{"formula": "a-HfO2/a-SiO2 interface with a nearby oxygen vacancy", "case": "1.2 Å into the amorphous HfO2 from interface 1, total charge +1, reaction: H in the O vacancy → the vacancy + H on a nearby anion", "xc": "r2SCAN meta-GGA", "remark": "one path at one site in one model; not checked against measurements", "barrier for the forward reaction [eV]": 3.05}
{"formula": "a regular Hf-O bond near the interface of amorphous HfO2 on amorphous In3GaZn2O8", "case": "1.7 Å into the amorphous HfO2 from interface 2, total charge 0, reaction: Hf-O + H2 → Hf-H + H-O", "xc": "HISS", "remark": "one path at one site in one model; not checked against measurements", "barrier for the forward reaction [eV]": 1.32, "backward barrier [eV]": 0.68, "reaction energy [eV]": 0.64}
{"formula": "regular O atom near the interface of amorphous Al2O3 on β-Ga2O3(-201)", "case": "3.4 Å into the amorphous Al2O3 from interface 1, total charge +1, reaction: O-H → H on another O, sought towards the channel's middle", "xc": "HISS", "remark": "one path at one site in one model; the reactants have a lower arrangement; not checked against measurements", "barrier for the forward reaction [eV]": 0.29, "reaction energy [eV]": 0.17}
{"formula": "a Ge dangling bond (backed by three O) near the interface of GeO2 on Ge(001)", "case": "3.7 Å into the amorphous GeO2 from interface 2, total charge 0, reaction: Ge-H + H2O → Ge-OH + H2", "xc": "r2SCAN meta-GGA", "remark": "one path at one site in one model; not checked against measurements", "barrier for the forward reaction [eV]": 2.21}
{"formula": "silicon dangling bond back-bonded to three nitrogen atoms near the interface of Si3N4 on polar GaN faces", "case": "1.0 Å into the amorphous Si3N4 from interface 2, the N face, (000-1), of GaN against Si3N4, total charge 0, reaction: Si-H + H2O → Si-OH + H2", "xc": "r2SCAN meta-GGA", "remark": "one path at one site in one model; not checked against measurements", "barrier for the forward reaction [eV]": 1.83, "backward barrier [eV]": 1.51, "reaction energy [eV]": 0.32}
{"formula": "Si DB with N_2O backbonding near the Si2N2O/Si(001) interface", "case": "3.5 Å into the amorphous Si2N2O from interface 1, total charge 0, reaction: Si• + HCl → Si-Cl + H", "xc": "r2SCAN+rVV10", "remark": "one path at one site in one model; an end point may not be fully relaxed; more than one step, with one saddle converged; the path dips below its start; not checked against measurements", "barrier for the forward reaction [eV]": 0.30}
{"formula": "DB_Si (Ge2Si back-bond configuration) near the Si0.75Ge0.25(001)/SiO2/HfO2 interface (Si0.75Ge0.25 at the in-plane lattice constant of Si)", "case": "0.6 Å into the Si0.75Ge0.25 from interface 4, the lower (001) face of Si0.75Ge0.25 against SiO2, total charge +1, reaction: Si-H + H in a bond of the channel → bare Si + H2", "xc": "r2SCAN meta-GGA", "remark": "one path at one site in one model; a lower spin state wasn't relaxed; the same calculation in HSE06 missed its lab check", "barrier for the forward reaction [eV]": 0.77, "backward barrier [eV]": 0.38, "reaction energy [eV]": 0.38}
{"formula": "Si DB with N_2O backbonding near the Si4O5N2/Si(001) interface", "case": "4.1 Å into the amorphous Si4O5N2 from interface 1, total charge 0, reaction: Si• + HF → Si-F + H", "xc": "RPBE", "remark": "one path at one site in one model; not checked against measurements", "barrier for the forward reaction [eV]": 2.14, "backward barrier [eV]": 1.33, "reaction energy [eV]": 0.82}
{"formula": "oxygen vacancy near the interface between nitrided SiO2 and the polar faces of 4H-SiC", "case": "0.4 Å into the amorphous SiO2 from interface 1, the Si face, (0001), of 4H-SiC against nitrided SiO2, total charge 0, reaction: Si-Si + H2 → Si-H + H-Si", "xc": "r2SCAN meta-GGA", "remark": "one path at one site in one model; may include a change elsewhere in the stack; not checked against measurements", "barrier for the forward reaction [eV]": 1.84, "backward barrier [eV]": 2.18, "reaction energy [eV]": -0.35}
{"formula": "arsenic dangling bond with two Ga back-bond neighbors near the interface between Al2O3 and As-terminated GaAs(001)", "case": "0.7 Å into the GaAs from interface 1, the upper As-terminated (001) face of GaAs against Al2O3, total charge +1, reaction: As-H + H on an anion → bare As + H2", "xc": "HISS", "remark": "one path at one site in one model; the bonds that change differ from those named; not checked against measurements", "barrier for the forward reaction [eV]": 0.33, "backward barrier [eV]": 2.25, "reaction energy [eV]": -1.92}
{"formula": "near-interface O vacancy in HfO2/Si(001)", "case": "0.3 Å into the amorphous HfO2 from interface 1, the upper (001) face of Si against HfO2, total charge +1, reaction: H in the O vacancy → the vacancy + H on a nearby anion", "xc": "HISS", "remark": "one path at one site in one model; not checked against measurements", "barrier for the forward reaction [eV]": 2.30, "backward barrier [eV]": 2.39, "reaction energy [eV]": -0.09}
{"formula": "a regular O atom near the interface of amorphous HfO2 on amorphous In2O3", "case": "5.4 Å into the amorphous HfO2 from interface 1, total charge +1, reaction: O-H → H on another O, sought towards the channel's middle", "xc": "HISS", "remark": "one path at one site in one model; not checked against measurements", "barrier for the forward reaction [eV]": 0.51, "backward barrier [eV]": 0.89, "reaction energy [eV]": -0.38}
{"formula": "Ga DB (As_2O back-bonded) near Al2O3/In0.5Ga0.5As(001) with cation termination", "case": "0.5 Å into the In0.5Ga0.5As from interface 1, the upper cation-terminated (001) face of In0.5Ga0.5As against Al2O3, total charge 0, reaction: Ga• + H2 → Ga-H + H", "xc": "HISS", "remark": "one path at one site in one model; the released atom ends up bonded, not free; not checked against measurements", "barrier for the forward reaction [eV]": 0.94}
{"formula": "an N dangling bond (backed by three Ga) near the interface of SiO2 on the polar faces of GaN", "case": "0.9 Å into the GaN from interface 2, the N face, (000-1), of GaN against SiO2, total charge 0, reaction: N• + H2 → N-H + H", "xc": "HISS", "remark": "one path at one site in one model; a higher saddle may be missing; not checked against measurements", "barrier for the forward reaction [eV]": 1.04, "backward barrier [eV]": 1.52}
{"formula": "In dangling bond with two As and one O back bonds near the interface between HfO2 and In-terminated InAs(001)", "case": "0.3 Å into the InAs from interface 1, the upper cation-terminated (001) face of InAs against HfO2, total charge 0, reaction: In• + H2 → In-H + H", "xc": "LC-ωPBE", "remark": "one path at one site in one model; the released atom ends up bonded, not free; not checked against measurements", "barrier for the forward reaction [eV]": 1.42, "backward barrier [eV]": 0.56, "reaction energy [eV]": 0.86}
{"formula": "ordinary Zn–O bond in the vicinity of the interface of amorphous HfO2 on amorphous InGaZn4O7", "case": "0.2 Å into the amorphous HfO2 from interface 1, total charge 0, reaction: Zn-O + H2 → Zn-H + H-O", "xc": "r2SCAN+rVV10", "remark": "one path at one site in one model; an end point may not be fully relaxed; the reactants have a lower arrangement; not checked against measurements", "barrier for the forward reaction [eV]": 0.20, "reaction energy [eV]": -0.79}
{"formula": "a Si dangling bond (backed by three Si) near the interface of Al2O3 on Si(001)", "case": "0.5 Å into the Si from interface 2, the lower (001) face of Si against Al2O3, total charge 0, reaction: Si-H → bare Si + H in a nearby bond", "xc": "RPBE", "remark": "one path at one site in one model; the same calculation in HSE06 missed its lab check", "barrier for the forward reaction [eV]": 2.21, "backward barrier [eV]": 0.58, "reaction energy [eV]": 1.64}
{"formula": "•Si≡O_3 centre near the Si(001)/SiO2 interface (model 2)", "case": "2.6 Å into the amorphous SiO2 from interface 1, total charge 0, reaction: among the atoms of Si• + HCl, a step that breaks H-Cl and Si-H and forms Si-H and Si-Cl", "xc": "LC-ωPBE", "remark": "one path at one site in one model; a more direct path may be much lower; the dangling bond's spin starts on another atom; not checked against measurements", "barrier for the forward reaction [eV]": 1.12, "backward barrier [eV]": 0.97}
{"formula": "a-Al2O3/a-InGaZnO4 interface with a nearby oxygen vacancy", "case": "2.5 Å into the amorphous InGaZnO4 from interface 2, total charge +1, reaction: H in the O vacancy → the vacancy + H on a nearby anion", "xc": "r2SCAN meta-GGA", "remark": "one path at one site in one model; an end point may not be fully relaxed; may include a change elsewhere in the stack; more than one step, with one saddle converged; not checked against measurements", "barrier for the forward reaction [eV]": 0.87}
{"formula": "silicon dangling bond with two Si neighbors and one O neighbor, near the interface of a HfO2/SiO2 bilayer on Si(001)", "case": "0.6 Å into the Si from interface 1, the upper (001) face of Si against SiO2, total charge 0, reaction: Si-Cl + H2O → Si-OH + HCl", "xc": "r2SCAN meta-GGA", "remark": "one path at one site in one model; the bonds that change differ from those named; not checked against measurements", "barrier for the forward reaction [eV]": 0.48, "backward barrier [eV]": 3.18, "reaction energy [eV]": -2.70}
{"formula": "an O vacancy near the interface of amorphous Al2O3 on amorphous InGa3Zn2O8", "case": "4.9 Å into the amorphous InGa3Zn2O8 from interface 1, total charge 0, reaction: the O vacancy + H2 → 2 H on its cations", "xc": "HISS", "remark": "one path at one site in one model; not checked against measurements", "barrier for the forward reaction [eV]": 0.82, "backward barrier [eV]": 1.28, "reaction energy [eV]": -0.46}
{"formula": "Ge dangling bond with two Ge and one Si back-bond near the SiO2/Si0.25Ge0.75(001) interface, the Si0.25Ge0.75 relaxed", "case": "0.5 Å into the Si0.25Ge0.75 from interface 2, total charge +1, reaction: Ge-H + H in a bond of the channel → bare Ge + H2", "xc": "HSE06 hybrid DFT", "remark": "one path at one site in one model; the reactants have a lower arrangement; this method missed its lab check", "barrier for the forward reaction [eV]": 0.96, "reaction energy [eV]": 0.18}
{"formula": "O vacancy in the vicinity of the a-InGaZnO4/a-SiO2 interface (model no. 2)", "case": "5.4 Å into the amorphous SiO2 from interface 1, total charge 0, reaction: Si-Si + HF → Si-F + H-Si", "xc": "HSE06 hybrid DFT", "remark": "one path at one site in one model; not checked against measurements", "barrier for the forward reaction [eV]": 2.10, "backward barrier [eV]": 2.82, "reaction energy [eV]": -0.73}
{"formula": "As3≡Ga• dangling bond near the HfO2/GaAs(110) interface", "case": "1.0 Å into the GaAs from interface 2, the lower (110) face of GaAs against HfO2, total charge 0, reaction: Ga• + H2 → Ga-H + H", "xc": "RPBE", "remark": "one path at one site in one model; the released atom ends up bonded, not free; not checked against measurements", "barrier for the forward reaction [eV]": 0.52, "backward barrier [eV]": 0.29, "reaction energy [eV]": 0.23}